## Al1 As4 Ga1 In2 (space group Pm)
PBE results
average volume per atom: 26.6 Å3/atom

## Al1 As2 Ga1 (space group P3m1), SL with (m, n) = (1, 1)
MACE-MPA-0+D3(BJ) (machine-learned potential) results
average volume per atom: 23.0 Å3/atom